DFT results

| crystal | space group | case | theory | remark | result |
|---|---|---|---|---|---|
| WVN<sub>2</sub> (tungsten vanadium nitride) | P3m1 | +1.8% shear, axes [1-100] and [11-20] | revPBE | - | density of states within about 0.2 eV of the Fermi level 0.864 states/eV per atom; energy relative to the unstrained cell 0.886 meV/atom; shear stress 1.333 GPa |
| CuZn<sub>4</sub>As<sub>3</sub> (copper zinc arsenide) | P-6m2 | - | rSCAN | - | density of states within about 0.2 eV of the Fermi level 0.245 states/eV per atom |
| CsGaRe<sub>2</sub>O<sub>6</sub> (cesium gallium rhenium oxide) | P4/mmm | +3.38% shear, axes [100] and [001] | GGA-PBE | - | density of states within about 0.2 eV of the Fermi level 0.568 states/eV per atom; spin polarisation near the Fermi level -14.62 %; largest spin moment on one atom 0.103 μB |
| VCrN<sub>2</sub> (vanadium chromium nitride) | Pmm2 | same cell size and shape as NbCrN<sub>2</sub> | GGA-PBE | - | density of states within about 0.2 eV of the Fermi level 0.498 states/eV per atom; mean Fermi velocity 2.404 10⁵ m/s; spin polarisation near the Fermi level 5.90 %; largest spin moment on one atom 0.637 μB |
| HfTaN<sub>2</sub> (hafnium tantalum nitride) | P-6m2 | at 6 GPa | rSCAN | - | density of states within about 0.2 eV of the Fermi level 0.308 states/eV per atom; mean Fermi velocity 5.072 10⁵ m/s |
| Cu-Al compound Cu<sub>3</sub>Al<sub>2</sub> | C2/m | - | RPBE | - | density of states within about 0.2 eV of the Fermi level 0.211 states/eV per atom |
| AuSbF<sub>2</sub>Br<sub>2</sub> | P4mm | - | revPBE+D3(BJ) | - | density of states within about 0.2 eV of the Fermi level 0.144 states/eV per atom |
| MoRu2 | Fd-3m | - | GGA-PBE | - | density of states within about 0.2 eV of the Fermi level 1.417 states/eV per atom |
| titanium arsenide | Fm-3m | -4.5% (001) biaxial strain, out-of-plane dimension fixed | GGA-PBE | - | density of states within about 0.2 eV of the Fermi level 0.703 states/eV per atom; mean Fermi velocity 4.710 10⁵ m/s; energy relative to the unstrained cell 80.77 meV/atom; mean in-plane stress, positive in tension -18.73 GPa |
| NbWS<sub>4</sub> (niobium tungsten sulfide) | Cm | biaxial ε<sub>∥</sub> = +1.2%, (100) plane | GGA-PBEsol | - | density of states within about 0.2 eV of the Fermi level 0.440 states/eV per atom |
| Bi<sub>2</sub>Cu<sub>2</sub>SbNCl<sub>2</sub> | R3m | at 1.5 GPa | LDA | - | density of states within about 0.2 eV of the Fermi level 0.450 states/eV per atom |
| Al-Cu compound AlCu | P-6m2 | under uniaxial strain of +2% in the [1-100] direction, other dimensions fixed | GGA-PBEsol | - | density of states within about 0.2 eV of the Fermi level 0.253 states/eV per atom; mean Fermi velocity 8.269 10⁵ m/s; energy relative to the unstrained cell 2.224 meV/atom |
| PdPt<sub>3</sub>Ge<sub>2</sub>Si<sub>2</sub> | Pm | [100] axis strained uniaxially by +0.8% | r²SCAN | - | density of states within about 0.2 eV of the Fermi level 0.237 states/eV per atom; energy relative to the unstrained cell 0.462 meV/atom; uniaxial stress, positive in tension 1.300 GPa |
| ZrSnS2Se2 | P2/m | -1.5% biaxial strain in the (100) plane | optB88-vdW | - | density of states within about 0.2 eV of the Fermi level 0.184 states/eV per atom |
| SnSSe | - | 2D sheet, same cell size and shape as MoSSe | GGA-PBE | - | density of states within about 0.2 eV of the Fermi level 0.658 states/eV per atom |
| Fe-Pt-Ni compound FePtNi<sub>2</sub> | P-6m2 | [1-100] axis strained uniaxially by +1.2% | AM05 | - | density of states within about 0.2 eV of the Fermi level 1.100 states/eV per atom; mean Fermi velocity 2.856 10⁵ m/s; spin polarisation near the Fermi level -64.61 %; largest spin moment on one atom 2.668 μB |
| Ni2SiGe | Pmc21 | - | r²SCAN | - | density of states within about 0.2 eV of the Fermi level 0.257 states/eV per atom |
| ZrSnSe<sub>4</sub> (zirconium tin selenide) | - | 2D sheet, uniaxially strained in-plane by +2%, normal to a shortest lattice vector, remaining dimensions unchanged | GGA-PBE | - | density of states within about 0.2 eV of the Fermi level 0.193 states/eV per atom |
| PdPt<sub>5</sub>Ge<sub>3</sub> (palladium platinum germanide) | Amm2 | +5.4% shear, axes [100] and [001] | revPBE | - | density of states within about 0.2 eV of the Fermi level 0.215 states/eV per atom |
| W-Pt-Al compound W<sub>6</sub>PtAl | Pm-3 | - | r²SCAN | - | density of states within about 0.2 eV of the Fermi level 0.378 states/eV per atom |
| H<sub>2</sub>CoO<sub>2</sub> | P-3m1 | - | LDA | doubtful: the average over energy may be far from the value at the Fermi level itself, and can even change the other way | density of states within about 0.2 eV of the Fermi level 0.897 states/eV per atom |
| TaNbAl6 | C2/m | - | GGA-PBEsol | - | density of states within about 0.2 eV of the Fermi level 0.131 states/eV per atom |
| W2MoSi6 | C2/m | +1% biaxial strain in the (010) plane | GGA-PBEsol | - | density of states within about 0.2 eV of the Fermi level 0.095 states/eV per atom; energy relative to the unstrained cell 4.292 meV/atom; mean in-plane stress, positive in tension 5.131 GPa |
| Li-Pd-Ga compound LiPdGa<sub>2</sub> | Fm-3m | at 10 GPa | r²SCAN | - | density of states within about 0.2 eV of the Fermi level 0.214 states/eV per atom; mean Fermi velocity 10.98 10⁵ m/s |